{"formula": "TaHfTe4", "sg": "P2/m", "case": "bismuth substitutional on tellurium (Bi_Te) (next to 2 Hf and 1 Ta), 1 of 16 replaced", "xc": "r2SCAN+D3(BJ)", "unit cell dimension a [Å]": 6.625, "length of lattice vector b [Å]": 3.817, "c-axis length [Å]": 6.800, "average distance from the dopant site to its 3 nearest neighbors [Å]": 2.928, "relative change in mean atomic volume [%]": 0.073}
{"formula": "orthorhombic tridymite (SiO2)", "sg": "C2221", "case": "gallium substitutional on silicon (Ga_Si), x_Ga = 25%", "xc": "PBE", "unit cell dimension a [Å]": 5.193, "length of lattice vector b [Å]": 8.939, "c-axis length [Å]": 8.762, "average distance from the dopant site to its 4 nearest neighbors [Å]": 1.836, "relative change in mean atomic volume [%]": 7.637}